Sc-Pt-Al compound ScPtAl (Pnma) / HISS / density of electronic states g(E) within roughly 0.4 eV on either side of the Fermi level: 0.348 states/eV per atom
Ru-Ir-Cu-Al compound RuIrCu2Al8 (C222) / rev-vdW-DF2 / density of electronic states g(E) within roughly 0.4 eV on either side of the Fermi level: 0.380 states/eV per atom
Sc-Nb-Pd compound ScNbPd6 (P4/mmm), neutral Nb vacancy, simulation box of 32 atoms / HSE06 / density of electronic states g(E) within roughly 0.4 eV on either side of the Fermi level: 0.270 states/eV per atom
Hf-In-Ga compound Hf2In4Ga (P4/mbm) / OFR2 / density of electronic states g(E) within roughly 0.4 eV on either side of the Fermi level: 0.478 states/eV per atom
Nb-Rh-Co-Ga compound NbRhCoGa (I-4m2) / PBEsol / density of electronic states g(E) within roughly 0.4 eV on either side of the Fermi level: 0.589 states/eV per atom
TaW3S4Se4 (Cm), substitutional Cl on the Se site (site 4 of 4), 1 out of 8 / HSE06+D3(BJ) / density of electronic states g(E) within roughly 0.4 eV on either side of the Fermi level: 0.136 states/eV per atom
Ti3Ge (titanium germanide) (Pm-3n), neutral Ti antisite on the Ge site, simulation box of 32 atoms / OFR2 / density of electronic states g(E) within roughly 0.4 eV on either side of the Fermi level: 1.325 states/eV per atom
Zr-Pd-Ni-In compound Zr2PdNi3In2 (P-4m2), neutral Ni vacancy (site 3 of 3), simulation box of 32 atoms / PBEsol / density of electronic states g(E) within roughly 0.4 eV on either side of the Fermi level: 0.700 states/eV per atom